DFT results

LDA run on ordered Hf0.5Ti0.5Si2 (F222), (110) slab, 8.4 Å film finished: work function = 4.33 eV